Calculated properties

We ran LDA on ZnCsSbBr5Cl (P1) (remark: doubtful: it includes the strain energy of another functional's geometry) and found that its formation energy referenced to the P312 phases of CsZnSbCl6 and CsZnSbBr6 is -1.086 meV atom⁻¹.